Computed values

| Compound | Symmetry | System | Functional | Remark | Result |
|---|---|---|---|---|---|
| TiAgZnAl | F-43m | - | r²SCAN+SOC | - | density of states within about 0.2 eV of the Fermi level 0.595 states/eV per atom; mean Fermi velocity 3.091 10⁵ m/s |
| YScGa<sub>2</sub> | Amm2, orthorhombic | - | HSE | - | density of states within about 0.2 eV of the Fermi level 0.578 states/eV per atom; mean Fermi velocity 3.439 10⁵ m/s; shear modulus (Hill average) 51.14 GPa; Young's modulus (Hill average) 124.9 GPa; Poisson's ratio (Hill average) 0.221; longitudinal speed of sound in a polycrystal 5.281 km/s |
| Sr<sub>3</sub>MgIn<sub>2</sub> | P4/mmm, tetragonal | - | GGA-PBEsol | - | density of states within about 0.2 eV of the Fermi level 0.670 states/eV per atom; shear modulus (Hill average) 16.07 GPa; Young's modulus (Hill average) 40.28 GPa; elastic constant C11 39.32 GPa; elastic constant C12 19.49 GPa; elastic constant C13 23.33 GPa |
| MgHf2Ir3 | P4/mmm | - | r²SCAN | - | density of states within about 0.2 eV of the Fermi level 0.400 states/eV per atom; Drude plasma energy (mean over directions) 4.879 eV; Drude plasma energy (in the basal plane) 3.279 eV; Drude plasma energy (along c) 7.065 eV; resistivity times mean free path, ρλ (mean over directions) 13.96 10⁻¹⁶ Ω m²; resistivity times mean free path, ρλ (in the basal plane) 31.52 10⁻¹⁶ Ω m² |
| Y<sub>2</sub>Ru<sub>3</sub>Ni | R-3m, rhombohedral | - | HSE | - | density of states within about 0.2 eV of the Fermi level 0.382 states/eV per atom |
| Ti<sub>4</sub>ZrN<sub>4</sub> | I4/m, tetragonal | fixed Hf<sub>4</sub>ZrN<sub>4</sub> cell | TM | - | density of states within about 0.2 eV of the Fermi level 0.562 states/eV per atom |
| ZrMoGe<sub>2</sub>Sb<sub>2</sub> | P4mm, tetragonal | - | BEEF-vdW | - | density of states within about 0.2 eV of the Fermi level 0.412 states/eV per atom |
| TaNb<sub>4</sub>Mo | Cmmm, orthorhombic | uniaxially strained by -2% along [100] | vdW-DF3-opt2 | - | density of states within about 0.2 eV of the Fermi level 1.195 states/eV per atom |
| SrCu<sub>2</sub> | P6/mmm, hexagonal | - | BEEF-vdW | - | density of states within about 0.2 eV of the Fermi level 0.373 states/eV per atom; mean Fermi velocity 7.085 10⁵ m/s; shear modulus (Hill average) 20.98 GPa; Young's modulus (Hill average) 53.63 GPa; elastic constant C11 73.89 GPa; elastic constant C12 32.01 GPa |
| hexagonal ZrO | P-62m | +3.6% shear strain between [0001] and [1-100] | HSE | - | density of states within about 0.2 eV of the Fermi level 0.018 states/eV per atom; energy relative to the unstrained cell 7.451 meV/atom; shear stress 5.219 GPa |
| Ni2HfAs2 | P-3m1 | - | r²SCAN | - | density of states within about 0.2 eV of the Fermi level 0.548 states/eV per atom |
| Sc<sub>6</sub>TaVO<sub>2</sub> | Fm-3m, cubic | - | r²SCAN+rVV10 | - | density of states within about 0.2 eV of the Fermi level 0.872 states/eV per atom; spin polarisation near the Fermi level -31.28 %; largest spin moment on one atom 2.965 μB |
| ordered Zr<sub>0.5</sub>Ti<sub>0.5</sub>Se<sub>2</sub> | C2/m, monoclinic | - | r²SCAN+SOC | - | density of states within about 0.2 eV of the Fermi level 0.108 states/eV per atom |
| Ti<sub>2</sub>NbIn | P4/mmm, tetragonal | - | DFT-LDA | - | density of states within about 0.2 eV of the Fermi level 1.039 states/eV per atom; mean Fermi velocity 3.123 10⁵ m/s |
| Ca<sub>2</sub>PtAuP<sub>2</sub> | P-6m2, hexagonal | +4.5% (001) biaxial strain, out-of-plane dimension fixed | GGA-PBEsol | - | density of states within about 0.2 eV of the Fermi level 0.300 states/eV per atom; energy relative to the unstrained cell 41.23 meV/atom; mean in-plane stress, positive in tension 6.711 GPa |
| In<sub>3</sub>C<sub>2</sub> | R-3m, rhombohedral | - | HSE | - | density of states within about 0.2 eV of the Fermi level 0.399 states/eV per atom |
| Au<sub>2</sub>AgSn<sub>2</sub> | P-3m1, trigonal | - | r²SCAN+D3(BJ) | - | density of states within about 0.2 eV of the Fermi level 0.326 states/eV per atom |
| Ta4NiAl | I422 | on the lattice of Zr4NiAl | rMS-RPBEl | - | density of states within about 0.2 eV of the Fermi level 0.999 states/eV per atom |
| Zr<sub>6</sub>CuIn | Pm-3, cubic | - | r²SCAN | - | density of states within about 0.2 eV of the Fermi level 0.876 states/eV per atom |
| anti-ThCr2Si2-type La<sub>2</sub>BiO<sub>2</sub> | - | - | r²SCAN+D4 | - | density of states within about 0.2 eV of the Fermi level 0.152 states/eV per atom |
| ZrTiGeSi3 | C2 | - | optB88-vdW | - | density of states within about 0.2 eV of the Fermi level 0.359 states/eV per atom |
| PtNi5 | P-6m2 | +1.5% biaxial strain in the (0001) plane, other dimensions held | HSE | - | density of states within about 0.2 eV of the Fermi level 0.244 states/eV per atom; spin polarisation near the Fermi level 8.40 %; largest spin moment on one atom 1.333 μB |
| TiCu<sub>4</sub>Al | F-43m, cubic | - | rev-vdW-DF2 | - | density of states within about 0.2 eV of the Fermi level 0.968 states/eV per atom |
| Rb<sub>2</sub>NaBeF<sub>6</sub> | Fm-3m, cubic | - | mBEEF | doubtful: the average over energy may be far from the value at the Fermi level itself, and can even change the other way | density of states within about 0.2 eV of the Fermi level 1.429 states/eV per atom |